{"compound": "clean Ru(0001)", "system": "ordered monolayer of the sulfonic acid C4H10O3S (R-SO3H → RSO3* + ½ H2, R = butyl), surface density 3.97 molecules per nm², 1 in each cell", "method": "BEEF-vdW on rev-vdW-DF2 geometries", "remark": "this kind of calculation missed its lab check; such changes were mostly too negative", "work-function modification Δϕ due to the coating [eV]": -2.69}
{"compound": "Sn(iPr)(NMe2)3 adsorbed on α-cristobalite SiO2(101) with 4.9 single silanols per nm²", "system": "coverage 0.61 per nm², intact", "method": "ωB97M-V//r²SCAN+rVV10", "remark": "the same calculation in r2SCAN+rVV10 missed its lab check; at best metastable, as a reacted form is lower in r2SCAN+rVV10", "binding energy to the surface (negative if bound) [eV]": -1.06}
{"compound": "InGaZnO4 (amorphous)", "system": "Ga atom (bonded to 5 O; 3.88 Å from the defect) at an O vacancy (charge 0; the missing O was bonded to 1 In and 3 Zn; nearest metals In at 1.6 Å, Zn at 1.8 Å, Zn at 2.2 Å, Zn at 2.6 Å and In at 3.2 Å)", "method": "HSE06 on r²SCAN geometries", "remark": "such values missed their lab check; a learned potential made the glass; the sign means little, as η is near 1", "C_Q (e²qQ/h) of ⁷¹Ga [MHz]": 16.4}
{"compound": "(2×1) phase of H-covered Si(001)", "system": "band of the twist of BH2 bonded to two Ge (one mode per cell) at the reacting site after the step BH3(g) + H* → BH2* + H2(g) (at a surface Ge atom next to Ge), slab model with a cell area of 2.4 nm²", "method": "rev-vdW-DF2", "remark": "not checked against measurements; the product may have lower forms", "IR intensity per cell with the field normal to the surface [km/mol]": 0.0}
{"compound": "amorphous Al2O3 with 7.2 OH per 100 Å² of surface", "system": "reaction O-H* + WCl5 → O-WCl4* + HCl at a full inhibitor layer of acetylacetone (enol) (bound by Hacac + OH* → C5H7O2* + H2O; 3.6 per nm²), less one molecule per cell,, 1.11 nm² periodic slab, gas held at 10 Pa", "method": "transition-state theory on r²SCAN+rVV10", "remark": "not checked against measurements; a product has no bond to the surface, and might desorb; a surface atom is drawn up, over an unknown barrier; from a constrained structure, not a true saddle; one patch of a glass that a learned potential made; the slab has a lower form; the top may be a constrained point on the way into the layer; with estimated vibrations", "lg(r_net / s⁻¹) per site, competing pathways excluded, T = 250 °C": 3.2, "lg(r_net / s⁻¹) per site, competing pathways excluded, T = 400 °C": 2.3, "lg(r_net / s⁻¹) per site, competing pathways excluded, T = 550 °C": 1.7}
{"compound": "a free-standing (111) film of 10 cation layers cut from monoclinic (P21/c) HfO2", "system": "bare", "method": "one-shot HSE06 on r²SCAN+rVV10 orbitals and geometries", "remark": "not checked against measurements; the k-mesh can miss a band edge", "ionisation energy I (mean of top and bottom faces) [eV]": 7.93, "mean electron affinity of the two faces [eV]": 2.33, "theoretical band-gap energy (counting any surface states) [eV]": 5.60}